Simulation summary

Formula & Space group & System & Theory & Remark & Result \\
\hline
Hf2Ti4In2C & I4/mmm & (101) surface, 14.7 Å film & vdW-DF3-opt2 & - & DOS near E_F (about ±0.2 eV) 1.156 states/eV per atom \\
Mg2Ir3Sb & - & thin (10-10)-oriented layer, approximately 8 Å thick, indexed in the ordered unit cell, with Cd on the outermost Mg sites & LDA & - & computed band-gap energy 0.0 eV \\
BaInGa2Ge & C2 & Si substituting for Ge, 1 in 5 & PBEsol & - & DOS near E_F (about ±0.4 eV) 0.356 states/eV per atom \\
Nb5TiC6 & C2/m & neutral V_Nb (site 3 of 3), simulation box of 36 atoms & r2SCAN & - & average outward breathing displacement of the defect's nearest neighbours 0.048 Å; maximum atomic displacement in the host lattice 0.117 Å \\
Na4TiO4 & P-1 & neutral V_O (site 2 of 4), simulation box of 36 atoms & LDA & - & computed widest band gap in the vicinity of the Fermi level 2.165 eV; computed E_gap (HOMO-LUMO) 1.381 eV \\
Ru2CuAl3 & P4/nmm & - & LDA & doubtful: it includes the strain energy of another functional's geometry & E_form -0.6 eV atom⁻¹ \\
YInI6 & C2 & atomically thin sheet, 2L & r2SCAN & - & valence band maximum below the vacuum level 6.8 eV \\
Ag3Cu7 & P4mm & - & PBEsol & - & DOS near E_F (about ±0.2 eV) 0.300 states/eV per atom \\
GdSnO & P4/nmm & neutral V_O, simulation box of 24 atoms & r2SCAN & - & spin polarization P close to the Fermi level 13.18 %; largest on-site spin moment 6.823 μ_B \\
HgWO4 & C2/c & Zn substituting for Hg, 1 in 4 & r2SCAN & - & cell parameter a 11.26 Å; lattice constant b 6.039 Å; length of lattice vector c 5.078 Å; average nearest-neighbor distance at the 2-coordinate dopant site 1.969 Å; relative change in mean atomic volume -4.280 % \\
V4CrCo & P4/mmm & (110) surface, 6.1 Å thick film & r2SCAN & doubtful & vacuum work function 4.7 eV \\
Hf2ZrN & Cmmm & (100) surface, 9.6 Å thick film & HSE06 & - & computed band-gap energy 0.0 eV \\
BaLa2Co & P-3m1 & - & PET-OMat-S (machine-learned potential) & - & Hill shear modulus 9.76 GPa; Young's modulus (Voigt–Reuss–Hill average) 24.97 GPa; elastic constant C11 39.04 GPa; elastic constant C12 16.33 GPa; elastic constant C13 9.43 GPa; elastic constant C33 26.50 GPa \\
Sc2IrCoGa4 & Amm2 & (010) surface, 4.1 Å thick film & PBEsol & - & computed band-gap energy 0.0 eV \\
ZnRe2O8 & P-3m1 & atomically thin sheet, 2L & HSE03 & - & valence band maximum below the vacuum level 9.8 eV \\
Cu2CoCrO4 & C2/m & F substituting for O (next to 3 Co and 1 Cu), 1 in 16 & r2SCAN & - & computed E_gap (HOMO-LUMO) 0.000 eV \\